DFT results

r2SCAN+rVV10 gives the band of the bend of GeH bonded to Ge and two Si (the lower in wavenumber of 2 such; one mode per cell) at the reacting site after the step H2O(g) → OH* + H* (at the two atoms of one dimer (bare Ge and bare Ge)) on otherwise H-covered Si(001)-2×1 (2.4 nm² cell) (remark: not checked against measurements; the product may have lower forms) an IR intensity per cell with the field normal to the surface of 0.5 km/mol.
r2SCAN+rVV10 gives the band of the Ga-O stretch of OH bonded to Ga (the lower in wavenumber of 2 such; one mode per cell) at the reacting site before the step O-GaMe2* + H2O → O-GaMe(OH)* + CH4 (earlier: GaMe3 binds at O-H and loses Me as CH4) on a-InGaZnO₄ terminated by OH at an areal density of 6.9 nm⁻² (1.2 nm² per periodic cell) (remark: not checked against measurements; one small patch, and a learned potential made the glass) an IR intensity per cell with the field normal to the surface of 12 km/mol.
r2SCAN+rVV10 predicts that the band of the C-C stretch of CH bonded to two C and Hf (the higher in wavenumber of 2 such; 2 modes per cell) at the reacting site before the step O-Hf(C5H5)(OH)2* + H2O → O-Hf(OH)3* + CpH (earlier: HfCp(NMe2)3 binds at O-H and loses NMe2 as HNMe2, then H2O replaces the grafted group's NMe2 with OH, releasing HNMe2 (twice)) on alpha-cristobalite SiO₂ (101) surface carrying 4.9 × 10¹⁴ single silanols/cm² (1.6 nm² per periodic cell) (remark: not checked against measurements) has an IR intensity per cell with the field normal to the surface of 0.0 km/mol.
DFT-PBEsol predicts that the band of the antisymmetric N-C stretch of CH3 bonded to N (mixed with the rock of CH3 bonded to N; 2 modes per cell) at the reacting site after the step N-H* + HfCp(NMe2)3 → N-Hf(C5H5)(NMe2)2* + HNMe2 on NH₂/NH-terminated β-Si₃N₄(0001) (6.0 NH₂ nm⁻², 6.0 NH nm⁻²) (1.5 nm² per periodic cell) (remark: not checked against measurements; the product may have lower forms; rough, from few k-points) has an IR intensity per cell summed over both in-plane directions of 74 km/mol.